r²SCAN+rVV10 run on Fm-3m Ag(111) on P31c Si3N4(10-10) (remark: this method failed a lab check: work of separation) finished: interface separation energy = 1.36 J/m2
r²SCAN+rVV10 with HSE06 band edges run on P63/mmc Tb(0001) on P63/m Si3N4(0001), fit 2 (remark: this method failed a lab check: a barrier's change between two metals on one substrate; 4f levels left out) finished: barrier height ΦBn = 3.85 eV, barrier height ΦBp = 1.94 eV
r²SCAN+rVV10 run on fcc Ag(111)/tetragonal KAgO(101) stack finished: shortest nearest-neighbour distance across the interface = 2.22 angstrom, interface dipole barrier = 3.07 eV
r²SCAN+rVV10 with HSE06 band edges run on tetragonal Ba2ZrO4(001)/cubic InP(100) stack finished: hole barrier from Ba2ZrO4 into InP = -1.81 eV, electron barrier from InP into Ba2ZrO4 = 1.42 eV
r²SCAN+rVV10 run on trigonal AgScSe2(0001)/TiO2(110) [P42/mnm] stack, fit 2 finished: interface separation energy = 0.638 J/m2, shortest nearest-neighbour distance across the interface = 2.19 angstrom, interface dipole barrier = -1.18 eV
r²SCAN+rVV10 with HSE06 band edges run on cubic GeTe(111)/zinc-blende AlSb(111)A stack, fit 4 finished: hole barrier from GeTe into AlSb = 0.676 eV, electron barrier from AlSb into GeTe = -0.597 eV
r²SCAN+rVV10 run on cubic RbBr(110)/hexagonal MoTe2(0001) stack finished: interface separation energy = 0.234 J/m2, shortest nearest-neighbour distance across the interface = 3.74 angstrom, interface dipole barrier = -0.348 eV
r²SCAN+rVV10 run on spinel MgSc2S4(100)/cubic Si(100) stack, fit 2 finished: interface separation energy = 1.48 J/m2, shortest nearest-neighbour distance across the interface = 2.16 angstrom, interface dipole barrier = 1.04 eV
r²SCAN+rVV10 run on zinc-blende BeTe(100)/cubic BaO(100) stack, fit 2 finished: interface separation energy = 1.71 J/m2, shortest nearest-neighbour distance across the interface = 1.51 angstrom, interface dipole barrier = 4.19 eV
r²SCAN+rVV10 with HSE06 band edges run on MoSTe/MoSi2N4 vdW heterojunction finished: electron barrier from MoSi2N4 into MoSTe = 0.367 eV
r²SCAN+rVV10 with HSE06 band edges run on trigonal SrZn2As2(10-11) with an antiperovskite Ti3AlN(100) overlayer (remark: this method failed a lab check: a barrier's change between two metals on one substrate) finished: barrier height ΦBn = 0.425 eV, barrier height ΦBp = 0.662 eV
r²SCAN+rVV10 with HSE06 band edges run on I-42d CuGaS2(101) on C2/m In2Ge2O7(010) finished: hole barrier from CuGaS2 into In2Ge2O7 = 2.38 eV, electron barrier from In2Ge2O7 into CuGaS2 = 0.688 eV
r²SCAN+rVV10 with HSE06 band edges run on orthorhombic CaB2O4(101)/tetragonal CdZnTe2(100) [zincblende (110)] stack finished: hole barrier from CaB2O4 into CdZnTe2 = -3.89 eV, electron barrier from CdZnTe2 into CaB2O4 = 1.80 eV
r²SCAN run on Ag3Al [Pm-3m] finished: average volume per atom = 16.6 Å^3/atom
HSE06 with spin–orbit coupling run on GaAs/AlAs0.875Sb0.125 interface on a (001) GaAs substrate finished: electron barrier from GaAs into AlAs0.875Sb0.125 = 0.0308 eV, hole barrier from GaAs into AlAs0.875Sb0.125 = 0.289 eV, calculated band gap Eg of GaAs = 1.30 eV, calculated band gap Eg of AlAs0.875Sb0.125 = 1.62 eV
r²SCAN+rVV10 run on ilmenite-type CaSnO3(01-12)/hexagonal MoTe2(0001) stack, fit 2 finished: interface separation energy = 0.416 J/m2, shortest nearest-neighbour distance across the interface = 3.24 angstrom, interface dipole barrier = -0.186 eV
r²SCAN+rVV10 with HSE06 band edges run on Fm-3m Al(111) on P-3m1 BaMg2P2(10-11), fit 2 (remark: this method failed a lab check: a barrier's change between two metals on one substrate) finished: barrier height ΦBn = 0.534 eV, barrier height ΦBp = 1.22 eV
r²SCAN+rVV10 with HSE06 band edges run on cubic InP(100)/orthorhombic KAuO2(010) stack finished: hole barrier from InP into KAuO2 = 1.80 eV, electron barrier from KAuO2 into InP = 0.284 eV
r²SCAN+rVV10 with HSE06 band edges run on MoTe2/GaS vdW heterojunction (remark: this method failed a lab check: barrier for holes) finished: hole barrier from GaS into MoTe2 = -1.75 eV
r²SCAN+rVV10 run on fcc Pd(100)/tetragonal PtS(101) stack finished: shortest nearest-neighbour distance across the interface = 2.24 angstrom, interface dipole barrier = -0.0807 eV
r²SCAN+rVV10 run on SiO2(101) [P41212]/tetragonal TlInTe2(100) stack finished: interface separation energy = 1.34 J/m2, shortest nearest-neighbour distance across the interface = 2.34 angstrom, interface dipole barrier = 2.11 eV
r²SCAN+rVV10 run on bilayer of LiTa2S4 (remark: this method failed a lab check: work of separation) finished: separation work = 0.407 J/m2
r²SCAN+rVV10 run on I4/mmm HfH2(101) on P63mc ZnO(11-20) finished: shortest nearest-neighbour distance across the interface = 1.97 angstrom, interface dipole barrier = -0.857 eV
r²SCAN+rVV10 run on tetragonal TiAl3(112)/post-perovskite CaPtO3(110) stack, fit 2 (remark: this method failed a lab check: work of separation) finished: interface separation energy = 4.17 J/m2
r²SCAN+rVV10 run on tetragonal VNi3(001)/hexagonal BaNiO3(11-20) stack finished: shortest nearest-neighbour distance across the interface = 1.68 angstrom, interface dipole barrier = 0.543 eV
r²SCAN run on AlB2Mg2Rh5 [P4/mbm] finished: formation energy from the elements = -0.76 eV atom⁻¹
r²SCAN+rVV10 with HSE06 band edges run on tetragonal Rb2CaH4(001)/SiO2(001) [I-42d] stack finished: hole barrier from Rb2CaH4 into SiO2 = 5.20 eV, electron barrier from SiO2 into Rb2CaH4 = 1.80 eV
a dielectric-dependent hybrid with spin–orbit coupling run on BaTiO3/LaGaO3 on BaTiO3(001) (remark: this method failed a lab check: barrier for electrons) finished: electron barrier from BaTiO3 into LaGaO3 = 1.93 eV
r²SCAN+rVV10 run on Fm-3m Cu(100) on Pnma GdAlO3(100) finished: shortest nearest-neighbour distance across the interface = 2.00 angstrom, interface dipole barrier = 0.719 eV
r²SCAN run on BaO8Si2U [Cmcm], (0 1 0) surface finished: valence band maximum below the vacuum level = 6.25 eV
r²SCAN+rVV10 with HSE06 band edges run on cubic Mg2Sn(111)/cubic Ge(111) stack finished: hole barrier from Mg2Sn into Ge = 0.0364 eV, electron barrier from Ge into Mg2Sn = -0.594 eV
r²SCAN+rVV10 with HSE06 band edges run on P41212 TeO2(101) on P42/mnm MnF2(101) finished: hole barrier from TeO2 into MnF2 = -0.917 eV, electron barrier from MnF2 into TeO2 = -1.61 eV